Computed values

| Formula | Space group | System | Functional | Remark | Result | experiment |
|---|---|---|---|---|---|---|
| double perovskite Sr<sub>2</sub>AlNbO<sub>6</sub> | - | - | r2SCAN+rVV10 | - | energy of formation -3.38 eV per atom | - |
| Hg<sub>2</sub>CdTe<sub>2</sub>S | P3m1, no. 156 | - | r2SCAN+rVV10 | - | net moment 0.00 μB per atom | - |
| CuAl<sub>5</sub> | P4/mmm, no. 123 | - | r2SCAN+rVV10 | - | bulk modulus 104 GPa | - |
| Li3Ni5O10 | P1 | - | r2SCAN+U+rVV10 | - | net moment 0.00 μB per atom | - |
| HfCr2 | Fd-3m | - | r²SCAN | - | elongation of the equilibrium shape 1; flatness of the equilibrium shape 1; mean surface energy of the equilibrium shape 2.18 J/m²; formation energy of a 5 nm particle 0.347 eV per atom; sphericity of the equilibrium shape 0.98 | - |
| EuGd<sub>2</sub>BeO<sub>5</sub> | P2<sub>1</sub>/c, no. 14 | - | r²SCAN | - | energy of formation -3.42 eV per atom | - |
| BaMg<sub>5</sub>Ga<sub>2</sub> | Immm, no. 71 | (001) surface | r²SCAN | - | surface energy 0.78 J/m² | - |
| Sc<sub>5</sub>Pd<sub>2</sub>Ga<sub>5</sub> | Immm, no. 71 | - | r²SCAN | - | mean energy of a set of vacancies 1.40 eV | - |
| MnVTe<sub>3</sub> | R-3, no. 148 | - | r2SCAN+rVV10 | - | volume 25.6 Å³ per atom | - |
| orthorhombic BeSiN2 | Pna21 | interstitial B | r²SCAN | with the framework broken | binding energy of one added B atom -7.36 eV | - |
| Ti<sub>4</sub>SnSb | I4mm, no. 107 | - | r²SCAN | - | density 6.28 g/cm³; energy above competing phases 21 meV/atom; cohesive energy 4.54 eV/atom; states at Fermi level 0.53 per eV per atom | - |
| YAlO<sub>3</sub> | Pnma, no. 62 | (100) surface | r²SCAN | about 0.3 eV less on a face of like energy | semilocal electron affinity 0.79 eV; semilocal ionisation energy 7.05 eV | - |
| Ca<sub>3</sub>N<sub>2</sub> | R-3c, no. 167 | - | r²SCAN | - | density 2.72 g/cm³; energy above competing phases 17 meV/atom; cohesive energy 4.10 eV/atom | Ca3N2 (Ia-3): density = 2.63 g/cm³ (288 to 298 K) |
| TmHI2 | P63/mmc | - | rev-vdW-DF2 | - | energy of formation -1.20 eV per atom | - |
| Ba<sub>8</sub>Nb<sub>15</sub>SbO<sub>48</sub> | Cm, no. 8 | - | r2SCANh | - | energy of formation -3.04 eV per atom | - |
| ZnSc2S4 | Fd-3m | - | r2SCAN+rVV10 | - | volume 20.4 Å³ per atom | - |